1. Al2Co3Nb (space group P4/mmm): r2SCAN meta-GGA elastic stiffness c33 342.9 GPa, elastic stiffness c44 139.1 GPa, Poisson's ratio (Voigt–Reuss–Hill average) 0.258, polycrystalline longitudinal sound velocity 7.048 km s⁻¹, transverse elastic wave velocity in the polycrystal 4.027 km s⁻¹, Debye temperature from elastic constants 579.9 K
2. Cu3Co2Zr3 (space group P-62m), uniaxial strain ε = -2.25% along [0001]: MS-PBEl density of states within about 0.2 eV of the Fermi energy 0.817 states/eV per atom
3. C18H10Cl2O2S2 (space group P-1): rVV10 directionally averaged hole effective mass (harmonic mean) 5.575 m_0
4. FeW4MoTa6 (space group Imm2): SevenNet-l3i5 (machine-learned potential) G_VRH 54.01 GPa, isotropic Young's modulus in the Voigt–Reuss–Hill (VRH) scheme 150.9 GPa, Poisson's ratio (Voigt–Reuss–Hill average) 0.397, polycrystalline longitudinal sound velocity 4.401 km s⁻¹, transverse elastic wave velocity in the polycrystal 1.819 km s⁻¹, Debye temperature from elastic constants 239.6 K
5. HfPbSe3 (space group Pm-3m): SevenNet-0 (machine-learned potential) G_VRH 17.21 GPa, isotropic Young's modulus in the Voigt–Reuss–Hill (VRH) scheme 47.99 GPa, elastic stiffness c11 121.4 GPa, elastic stiffness c12 52.32 GPa, elastic stiffness c44 10.37 GPa, Poisson's ratio (Voigt–Reuss–Hill average) 0.394
6. CdMoF6 (space group R-3), +0.8% biaxial strain in the (0001) plane: r2SCAN meta-GGA total magnetic moment per atom 0.25 Bohr magnetons per atom
7. NiIr3 (space group R-3m): r2SCAN meta-GGA density of states within about 0.2 eV of the Fermi energy 1.055 states/eV per atom, average vF 4.797 10⁵ m/s, spin polarization ratio near the Fermi energy -20.41 %, maximum spin magnetic moment on a single atom 0.566 μ_B
8. Li3CeSb2 (space group P-3m1), +3.6% shear strain between [11-20] and [1-100]: DFT (PBEsol) average nearest-neighbor distance 2.783 angstrom, d_min(Li–first shell) 2.687 angstrom, distance from lithium to the furthest atom in its first coordination sphere 3.207 angstrom
9. InBi (indium bismuthide) (space group P-6m2), uniaxial strain ε = -1% along [0001]: r2SCAN meta-GGA (remark: doubtful: the k-mesh, or the interpolation on it, may be too coarse) lattice constant c 5.883 angstrom
10. C4H10F4GeS2 (space group P21/c), at 3 GPa: rVV10 theoretical minimum direct band gap 4.118 eV
11. CrTi2Te4 (space group C2/m), spins parallel: r2SCAN meta-GGA density of states within about 0.4 eV of the Fermi energy 0.572 states/eV per atom, spin polarization ratio near the Fermi energy -1.79 %, maximum spin magnetic moment on a single atom 3.622 μ_B
12. Au3PSSe3 (space group Cm): PET-OMAD-S (machine-learned potential) (remark: without LO-TO splitting) highest-frequency Γ mode without LO–TO splitting 476 cm-1
13. Cu3Ni4Co (space group Cmm2): PET-OMat-S (machine-learned potential) formation enthalpy 0.05 eV/atom
14. Nb6GaSn (space group Pm-3): HSE06 hybrid DFT theoretical energy band gap 0.00 eV
15. FeTaN4 (space group P2_12_12): HSEsol density of states within about 0.4 eV of the Fermi energy 0.300 states/eV per atom
16. Hf3Fe4Al (space group R-3m): RPA@r²SCAN formation enthalpy -0.28 eV/atom
17. PH4Br (space group P4/nmm): rev-vdW-DF2 directionally averaged hole effective mass (harmonic mean) 1.982 m_0
18. CrCaF6 (space group Fm-3m), lattice parameters set to CaTiF6 values: vdW-DF-C09 total magnetic moment per atom 0.25 Bohr magnetons per atom
19. Bi3Ni2MnS6 (space group C2/m): HSE06 hybrid DFT theoretical energy band gap 0.00 eV
20. SrCd3Ga2 (space group P6/mmm), on the lattice of SrAg3Ga2: AM05 density of states within about 0.2 eV of the Fermi energy 0.283 states/eV per atom
21. SrHOBr (space group P63mc): RPA@r²SCAN formation enthalpy -2.25 eV/atom
22. Cu3AgRh2 (space group P4/mmm): r2SCAN meta-GGA transverse elastic wave velocity in the polycrystal 2.210 km s⁻¹, Debye temperature from elastic constants 312.7 K
23. VTe (vanadium monotelluride) (space group Cmcm): r2SCAN meta-GGA total magnetic moment per atom 0.00 Bohr magnetons per atom
24. TiMgSi2O7 (space group C2): r2SCAN meta-GGA formation enthalpy -3.15 eV/atom